Computed values

Crystal	Space group	Theory	Result
GeSiN2	P3m1	PBE+D3(BJ)	formation energy per atom -0.5 eV/atom
Cs3Bi	Fm-3m	GW (G₀W₀@PBE)	theoretical direct gap E_g,dir 1.503 eV